## Al₄SbAs₃ (P4̄3m)
SCAN results
formation enthalpy: -0.47 eV/atom

## Y₂GaCd₂As (Amm2)
GGA-PBE results
formation enthalpy: -0.58 eV/atom

## SbGa2P2As (Imm2)
PET-OMAD-S (machine-learned potential) results
formation enthalpy: -0.08 eV/atom

## ReMo₃Se₈ (Imm2)
MACE-MPA-0 (machine-learned potential) results
remark: doubtful: it includes the strain energy of another functional's geometry
formation enthalpy: -0.52 eV/atom